Simulation summary

According to r²SCAN+rVV10+SOC, W on Hf's site beside a vacancy of S in free-standing monolayer 1T-HfS2 (remark: such values missed their lab check) has a (2+/+) charge transition level above the VBM of 0.42 eV, a (2+/+) charge transition level below the CBM of 1.15 eV, a Fermi-level position of the +2/+1 charge-state transition, with the vacuum level as zero of -6.23 eV, a (+/0) charge transition level above the VBM of 1.24 eV, a donor ionization energy (+/0) of 0.33 eV and a Fermi-level position of the +1/0 charge-state transition, with the vacuum level as zero of -5.40 eV. According to PBEsol on r²SCAN geometries, an extra Ga atom in amorphous WO3 (charge +3, Fermi level at mid-gap, mean over cells' lowest sites) (remark: not checked against measurements; a learned potential made the glass; the glass settled further in some cells) has a solution energy relative to bulk Ga of -4.60 eV and an insertion energy relative to an isolated Ga atom of -7.67 eV. At the PBEsol on r²SCAN geometries level, vacancy-mediated migration of Fe in ruthenium monosilicide [Pm-3m] (at a Ru lattice site with a paired Ru vacancy, rich limits bounded by the pure elements or by spontaneously forming vacancies, no competing compounds included) (remark: the same calculation in r2SCAN missed its lab check; an upper bound; diffusion in real samples may be far faster) shows a Q with thermal equilibrium vacancies (Ru-rich limit) of 5.31 eV and a Q with thermal equilibrium vacancies (Si-rich limit) of 4.39 eV. According to r²SCAN+rVV10, a gain peak (mostly the symmetric C-H stretch of CH3 bonded to Al) in the infrared difference spectrum (after less before, reacting groups only, field normal to the surface, 20 cm-1 line width) of the step AlMe3 → AlMe2* + Me* on bare Rh(111) (1.0 nm² cell) (remark: not checked against measurements; the product may have lower forms) has an IR intensity gain per cell, expressed as a single line of equal peak height of 7.2 km/mol. At the PBE0-D3(BJ)//ωB97X-D3(BJ) level, the gas-phase ion-pair formation e⁻ + NbF5(NHMe2) → NbF4(NHMe2)⁺ + F⁻ + e⁻ (remark: not checked against measurements) shows a thermochemical threshold E_th(0 K) of 8.98 eV. At the DFT-HSE06 level, the (Ti_Mg + N_O) complex in magnesium oxide (charge -1, spin 1, about C2 symmetry, nucleus: N with 5 Mg at 2.05 to 2.07 Å and 1 Ti at 2.08 Å, part of the defect, 2.08 Å from the atom with the most spin) shows an isotropic part of the nitrogen-14 hyperfine tensor of -1.76 MHz, a ¹⁴N dipolar HFCC A_dip (A∥ = A_iso + 2A_dip) of 0.88 MHz, a C_Q(¹⁴N) of 0.56 MHz, an electric field gradient asymmetry parameter of 0.02, a site spin magnetisation (Voronoi-cell integration) of 0.030 electrons and a s-orbital spin population in the atom's PAW sphere of -0.001 electrons. According to RPBE//r²SCAN+rVV10, the reaction N(surface) + 3/2 F2(g) → 3 F(surface) + 1/2 N2(g) on initially clean GaN(10-10) with 4.1 nm⁻² of N replaced, each by 3 F (0.99 nm² supercell) (remark: not checked against measurements) has a mean energy change of the reaction on going from zero to this coverage of -10.12 eV. According to DFT-r2SCAN, oxygen interstitial at the Ga-core Lomer edge dislocation in gallium arsenide [F-43m] (Burgers vector 1/2⟨110⟩, line along ⟨110⟩, glide plane (001), core structure: 5/7 ring, one defect per 16.0 Å of line) (remark: the crystal between the cell's cores is strongly sheared) has a distance between oxygen and its closest atom in the bulk, charge 0 of 1.75 Å, a Löwdin charge of O in the bulk, charge state 0 of -0.73 e and a relaxation volume in the bulk, charge state 0 of 13.2 Å³. According to ωB97M-V/C-PCM//B3LYP-D4, the reaction of SiF₃(CH₂NH₂) with H₂O in water to give CH₃(NH₂) and SiF₃(OH) (1 M undissociated species in pure water, implicit solvent only) (remark: checked against only a few measurements) has a ΔG_rxn at 25 °C of -106.3 kJ/mol. According to r²SCAN ΔSCF on r²SCAN+rVV10 geometries, an N atom (bonded to 2 C and Zr) of intact adsorbed Zr(NMe2)4 on clean (001) face of TiSi₂ in the C54 structure (θ = 0.64 nm⁻²) (remark: not checked against measurements; the thin slab distorts; the surface is metastable, as it has a lower form; a bond of the surface opens; the hole is probably overscreened in this small cell; a charge-transfer final state, so the main line may lie higher) has a N 1s BE shift (adsorbate-free surface WF added, ref. N bonded to 2 C and Zr in TDMAZ gas) of -0.84 eV and a final-state (screening) part of the N 1s shift (relative to N bonded to 2 C and Zr in gaseous Zr(NMe2)4, after adding the adsorbate-free surface's work function) of -1.75 eV. At the r²SCAN+rVV10 level, the ligand transfer Cl* + SiI(CH3)3 → I* + SiCl(CH3)3, which hands I to a top Ni atom (originally bonded to 5 Cl) on (10-14) NiCl₂ surface (1.44 nm² supercell) shows an equilibrium length of the newly formed I-Ni bond in the optimized product structure of 2.60 Å. At the DD-PBE0 on HSE06 geometries level, Os on Zr's site in monoclinic ZrO2 [P21/c] (charge -1, spin 1/2, about C1 symmetry, nucleus: Zr with 7 O at 2.04 to 2.29 Å, 3.34 Å from the atom with the most spin) (remark: not checked against measurements) shows a ⁹¹Zr quadrupole coupling constant C_Q of -25.9 MHz. At the optB88-vdW//rev-vdW-DF2 level, NH2NH adsorbed on Mo(110) precovered with 1.1 C6H6 per nm² (1.75 nm² cell) (remark: the same calculation in rev-vdW-DF2 missed its lab check on clean surfaces) shows an E_f (vs. NH₃(g), H₂(g)) of -0.30 eV. According to r²SCAN+rVV10, wurtzite AlN co-doped with Ca on 2.08% of cation sites and O on 2.08% of anion sites (zero stress, one Al₄₇CaN₄₇O SQS supercell, coherent switching path through the planar layered-hexagonal structure) (remark: this method missed its lab check; real films switch at far lower fields) has an intrinsic coercive field from max. dE/dP along the path, forward switching of 30.5 MV/cm and an intrinsic E_c from the steepest slope of the path (backward) of 30.5 MV/cm. At the PBEsol on rescaled r²SCAN geometries level, interstitial Br in RuAl [Pm-3m] (under 1 bar of Br2, if no compound forms) (remark: not checked against measurements; the small cell strains the interstitial, raising its energy) shows a log₁₀ solubility of Br (Br/host atomic ratio) at 100 °C of -94.3, a log₁₀ solubility of Br (Br/host atomic ratio) at 400 °C of -54.5 and a log₁₀ solubility of Br (Br/host atomic ratio) at 800 °C of -36.0. According to r²SCAN+rVV10, a short-circuited TiN(111)/Hf₀.₅Zr₀.₅O₂(001)/TiN(111) capacitor with a polar Pca2_1 film and Ti-terminated electrodes (8 cation planes thick, ordered alloy, rock-salt TiN strained to fit the film, abrupt single-domain model, polarization counted from cubic fluorite, polarized from bottom to top, with one added H atom between cation planes 2 and 3 from the bottom, one per 79 Å², neutral cell, planes counted from the interface that the polarization points away from) (remark: not checked against measurements; the defect may be spread over several sites; the film became distorted at an interface) has a cation ⟨q_Bader⟩ in cation layer 7 of 2.53 e and a cation ⟨q_Bader⟩ in cation layer 8 of 1.95 e. According to r²SCAN-D4/SMD//B3LYP-D4 with 12 explicit outer waters, the aqueous-phase conversion of [TaO(C₂H₄NO₂)(OH)₃]⁻ to [TaO(C₂H₄NO₂)(OH)₄]²⁻ that consumes H₂O and liberates H⁺ (ligand, in any protonation state: glycinate) (remark: the same calculation in ωB97M-V/SMD missed its lab check; the method's mean absolute error on like measurements is 2.6 log units) has a negative base-10 logarithm of the acid dissociation constant at 25 °C of 10.4. According to r²SCAN on r²SCAN+rVV10 geometries, a C atom (bonded to 3 H and C; one of 8 alike) of intact adsorbed Hf(OiPr)4 on amorphous Al2O3 with 7.2 OH per nm² (coverage 0.45 per nm²) (remark: one small patch, and a learned potential made the glass; the surface is metastable, as it has a lower form) has a C Bader charge (ground state) of -0.02 e, a Bader charge on core-ionised C, counting the hole's positive charge of -1.14 e, a ΔN_Bader of the adsorbate (core-hole state minus ground state, overestimates charge transfer) of 0.07 and a full span of initial-state C 1s XPS shifts within the set of like atoms (highest − lowest) of 0.56 eV. At the DFT-r2SCAN level, an O atom (bonded to 2 Ga and 1 Zn; 2.85 Å from the defect) at interstitial H (charge -1; as a hydroxyl; nearest metals Ga at 2.3 Å, Ga at 2.4 Å, Ga at 2.6 Å, Ga at 2.7 Å and Zn at 3.1 Å) in a-GaZnO (Ga:Zn = 5:1) (remark: such values missed their lab check; a learned potential made the glass; metals trap two of the electrons) shows a nuclear quadrupole coupling constant C_Q of ¹⁷O of 5.59 MHz and a quadrupolar asymmetry parameter η_Q of 0.41. According to r²SCAN+rVV10, Ruddlesden-Popper Sr4Ti3O10 with 2 Ca for Sr in 2 formula units (lowest arrangement found, stress-free, space group Pc, the ideal Ruddlesden-Popper cell's axes a ≤ b) (remark: this method missed its lab check; the Ruddlesden-Popper cell can't hold tilts that may lower it; the cell is polar, so this may be a frozen ferroelectric's response) has a soft-mode frequency (E ∥ a) of 88 cm⁻¹, a frequency of the b-polarised soft phonon of 88 cm⁻¹, a frequency of the soft mode polarized along c of 224 cm⁻¹, a soft-mode fraction of the ionic dielectric constant along a of 0.13, a soft-mode fraction of the ionic dielectric constant along b of 0.13 and a Δε_soft/ε_ion along c of 0.13. At the r²SCAN+rVV10 level, non-polar orthorhombic (Pbcn) HfO2 with Si on 3.12% of the cation sites and Ti on 3.12% of the cation sites (stress-free, one quasi-random Hf30SiTiO64 cell) shows an ECN(O) of 2.9 and a d_mean(O), bond length of 2.060 Å. According to DFT-r2SCAN, the recoil ejection of HfCl4 from the surface of initially bare amorphous HfO2, then modified (O replaced by 2 Cl: 5.0 per nm²) (kick along the outward normal to the group HfCl4 as a whole with ligands that it shared with its neighbours, which has 1 Hf-O, 1 Hf-Cl and 1 Cl-Hf bonds to the surface and whose Hf lies 1.94 Å below the highest atom, 1.19 nm² cell at 0 K) (remark: a learned potential made the glass) has an average QTAIM charge of the Cl atoms directly bonded to it before the impulse of -0.69 e, an average QTAIM charge of the Hf atoms directly bonded to it before the impulse of 2.53 e and an average QTAIM charge of the O atoms directly bonded to it before the impulse of -1.34 e. At the HSE06 on r²SCAN geometries level, a Zn atom (bonded to 4 O; 3.95 Å from the defect) at an O vacancy holding one H (charge +1; as H on metal; the missing O was bonded to 1 In, 1 Ga and 2 Zn; nearest metals Ga at 1.8 Å, Zn at 2.2 Å, In at 2.5 Å, Zn at 2.9 Å and Ga at 3.2 Å) in amorphous InGaZnO_x (In/Ga/Zn molar ratio 1/1/2) (remark: such values missed their lab check; a learned potential made the glass) shows a ⁶⁷Zn quadrupole coupling C_Q (eQV_zz/h) of 27.7 MHz. At the ωB97M-V/SMD//B3LYP-D4 level, the aqueous cleavage of the Ga-N bond of Ga(NH₂)₂(NH₃)-NHGa(NH₂)₂(NH₃) (a cluster model of GaN) by H₂O₂ (keeping its O-O bond) (pathway with the entering group first bound to the metal, at 1 M etchant with 3 more explicit waters) (remark: this method missed its lab check; includes the metal's uptake of water; the metal may hold too few waters; forms with a further bridge, which can be much lower, were left out) shows a relative electronic energy of the pre-reactive complex (separated reactants set to zero) of -220.9 kJ/mol, an electronic energy ΔE of the first TS (formation of the gallium-oxygen bond) with the isolated reactants as zero of -189.8 kJ/mol, an electronic energy of the intermediate (bond intact, new non-water ligand on the metal) relative to separated reactants of -212.3 kJ/mol, an electronic energy change from the isolated reactants to transition state 2 (Ga-N bond dissociation) of -162.7 kJ/mol and an electronic energy of the product complex relative to the isolated reactants of -220.6 kJ/mol.